* non-crystalline SiO2 carrying 4.1 Si-CH3 terminations per nm² of surface, surface Si atom (bonded to 3 O, and to O of the adsorbate; 1.9 Å below the adsorbate-free surface's top heavy atom) beside reacted H2O2 (split into OH (on Si) and CH4O (with CH3 from the slab, with no bond to the surface)), θ = 0.69 nm⁻²: r²SCAN+rVV10 (remark: one small patch, and a learned potential made the glass; other products may be lower) shortest bond length Si-O 1.62 Å, longest bond length Si-O 1.65 Å, bond length Si-O (to the adsorbate) 1.60 Å